- LiMgTeI (R3m, #160): DFT-PBEsol theoretical band gap 2.69 eV
- FeIr3 (P2/m, #10): DFT (r2SCAN) average volume per atom 13.8 Å3/atom